Calculated properties

WNb3S6 (space group R3) / WC / calculated band-gap energy 0.00 eV